compound	symmetry	theory	result	experiment
RbY(SeO3)2	Pnma	HSE06	computed direct gap E$_g$^dir 5.65 eV; computed fundamental gap including spin–orbit effects 5.62 eV	-
F1 Lu1 O3 Se1	P-1, No. 2	r2SCAN+rVV10	computed direct gap E$_g$^dir 4.89 eV	-
2H-aluminium nitride	-	HSE06	computed direct gap E$_g$^dir 5.60 eV	band gap = 6.02 eV
Ge1 O8 Ti3	P2/m, No. 10	HSE06	computed direct gap E$_g$^dir 3.19 eV; computed fundamental gap including spin–orbit effects 3.19 eV	-